| Crystal | Space group | Functional | Theoretical E_g (with SOC) [eV] |
|---|---|---|---|
| Ba-Pt-Zn-Sn compound Ba2Pt4Zn3Sn | No. 115 | DFT (r2SCAN) | 0.00 |